With PBEsol on HSE06 geometries, we obtain for the (V<sub>Si</sub> + Cl<sub>C</sub>) complex in 4H-SiC (4H polytype, charge +1, spin 1, on the hexagonal site of Si and the quasi-cubic site of C, about Cs symmetry, nucleus: Cl with 3 Si at 2.26 to 2.29 Å, part of the defect, 3.05 Å from the atom with the most spin) a quadrupolar coupling constant C<sub>Q</sub> of chlorine-35 of 20.2 MHz and a N↑ − N↓ in the atom's Voronoi cell of 0.027 electrons.